Task: estimate the r2SCAN on HSE06 geometries result for Sn on La's site in hexagonal La2O3 [P-3m1] (charge -2, spin 1/2, about C1 symmetry) (remark: this charge is never the stable one).
Answer: net spin on all the La atoms 0.20 electrons, net spin on all the O atoms 0.40 electrons and net spin on all the Sn atoms 0.40 electrons